DFT results

Compound; Case; Functional; Remark; Stable charge state at the Ge VBM [e]; Stable charge state with the Fermi level at the conduction band minimum of Ge [e]
near-interface Ge vacancy in HfO2/Ge(001); 4.7 Å into the Ge from interface 1, the upper (001) face of Ge against HfO2, at a site bonded to 4 Ge; HSE06; "one site in one model; shallow levels aren't counted"; 0.00; -2
interstitial H atom near the interface of a SiO2 layer on Ge(001); 7.2 Å into the Ge from interface 2, bonded to 2 Ge at charge +1, bonded to 1 Ge at charge -1; HISS; "one site in one model; shallow levels aren't counted"; 1; -1